DFT results

elpasolite Cs2NaYF6 in Fm-3m by PBE => cell volume per atom 19.4 Å³ per atom
Pt$_2$Ge in P6$_3$/mmc by PET-OMat-S (machine-learned potential) => cell volume per atom 16.0 Å³ per atom